First-principles data

InLa2SrN [P2/m], Ge(In), 1 out of 6 | PET-OMAD-S (machine-learned potential) | ΔE_sub -0.26 eV
cubic Laves phase Cr2Ta, Mo(Cr), 1 out of 16 | r2SCAN | ΔE_sub 0.16 eV
WTiC2 [P31m], Nb substituting for Ti (3-fold site), 1 in 9 | BEEF-vdW (remark: doubtful: it includes the strain energy of another functional's geometry) | ΔE_sub -0.09 eV
Sr2VN3 [C2/c], Sn substituting for V, 1 in 4 | HSE06 (remark: doubtful: it includes the strain energy of another functional's geometry) | ΔE_sub 6.45 eV
Nb2HfC2 [C2/m], Y(Hf), 1 out of 7 | r2SCAN+SOC (remark: doubtful: it includes the strain energy of another functional's geometry) | ΔE_sub 1.00 eV
SiO2 [Cc], Sb(Si) (site 2 of 2), 1 out of 12 | r2SCAN+D3(BJ) | ΔE_sub 6.52 eV
Mn3Cs2Se4 [Ibam], Bi(Mn) (site 1 of 2), 1 out of 12 | vdW-DF2 (remark: not the ground state; doubtful: it includes the strain energy of another functional's geometry) | ΔE_sub 1.16 eV
HfMg14Ca [P-6m2], Sn(Mg) (next to 2 Ca and 10 Mg), 1 out of 28 | HSE06 (remark: doubtful: it includes the strain energy of another functional's geometry) | ΔE_sub -0.89 eV
Hf2Ge [I4/mcm], Fe(Ge), 1 out of 8 | PET-OMat-S (machine-learned potential) | ΔE_sub 1.99 eV
ordered In0.875Al0.125As0.625Sb0.375 [Pm], Te(As) (site 1 of 5), 1 out of 10 | PBEsol (remark: doubtful: it includes the strain energy of another functional's geometry) | ΔE_sub 0.25 eV
ordered In0.8Ga0.2P0.4As0.6 [P1], Ge(P) (next to 1 Ga and 3 In), 1 out of 6 | PBEsol+D3(BJ) (remark: doubtful: it includes the strain energy of another functional's geometry) | ΔE_sub 1.14 eV
La5Zn2Sn [I4/mcm], Cu substituting for Zn, 1 in 8 | WC (remark: doubtful: it includes the strain energy of another functional's geometry) | ΔE_sub 0.43 eV
RuCoGaGe [F-43m], Hg substituting for Ga, 1 in 8 | r2SCAN | ΔE_sub 2.14 eV
Rh2La3C2N3 [I4/mmm], Si(C), 1 out of 10 | MACE-MPA-0 (machine-learned potential) | ΔE_sub -2.64 eV
Al3Ni2La [P6/mmm], Sr(La), 1 out of 9 | PET-OMat-S (machine-learned potential) | ΔE_sub 1.30 eV
Ga2AlSb3 [P31m], Bi substituting for Sb (next to 4 Ga), 1 in 18 | PBEsol | ΔE_sub 0.41 eV
wolframite-type NbScO4, Ag(Sc), 1 out of 4 | SevenNet-0 (machine-learned potential) | ΔE_sub 10.40 eV
SrPd3P [C2/m], Au substituting for Pd (12-fold site), 1 in 18 | r2SCAN+SOC (remark: doubtful: it includes the strain energy of another functional's geometry) | ΔE_sub 0.36 eV
ferroelectric LiNbO3 [R3c], In substituting for Li, 1 in 8 | HSE06 (remark: doubtful: it includes the strain energy of another functional's geometry) | ΔE_sub 5.02 eV
ordered Hf0.5Ti0.5S1.25Se0.75 [Pm], Bi(Se) (site 1 of 3), 1 out of 6 | rev-vdW-DF2 (remark: doubtful: it includes the strain energy of another functional's geometry) | ΔE_sub 2.30 eV
ilmenite-type SnZnO3 [R-3], Cu(Sn), 1 out of 8 | vdW-DF-C09 (remark: doubtful: it includes the strain energy of another functional's geometry) | ΔE_sub 4.76 eV
K4Au7Ge2 [R-3m], Al substituting for Ge, 1 in 4 | r2SCAN+SOC (remark: doubtful: it includes the strain energy of another functional's geometry) | ΔE_sub -0.14 eV
Zn4Ni3 [P63/m], In(Zn) (next to 9 Ni and 3 Zn), 1 out of 16 | r2SCAN+SOC (remark: doubtful: it includes the strain energy of another functional's geometry) | ΔE_sub 0.31 eV
mitrofanovite Pt3Te4, Zr(Pt) (next to 3 Pt and 3 Te), 1 out of 12 | PBEsol | ΔE_sub -0.79 eV
Rb4FrH5 [Immm], F(H) (site 1 of 3), 1 out of 15 | r2SCAN | ΔE_sub -5.18 eV
Na2KSbCl6 [R3], Rb(Na) (site 1 of 2), 1 out of 8 | HSE06 | ΔE_sub -0.09 eV
ZrRb2Cl4Br2 [C2/m], In(Zr), 1 out of 4 | MACE-MPA-0+D3(BJ) (machine-learned potential) | ΔE_sub 3.79 eV
Al2ZnLaSi [I4mm], Hf(La), 1 out of 9 | HSE06 | ΔE_sub 2.76 eV
K2As3 [Fmmm], Rb substituting for K (8-fold site), 1 in 12 | SOGGA | ΔE_sub 0.02 eV
Ir3Ni5Si8 [Cm], Pt substituting for Ir (6-fold site), 1 in 6 | r2SCAN | ΔE_sub 0.21 eV
IrBa2O4 [I4/mmm], F(O) (next to 1 Ir), 1 out of 20 | TM (remark: doubtful: it includes the strain energy of another functional's geometry) | ΔE_sub -1.51 eV
Hf2Cr3Si [P63/mmc], Nb substituting for Hf, 1 in 12 | SOGGA (remark: doubtful: it includes the strain energy of another functional's geometry) | ΔE_sub -0.03 eV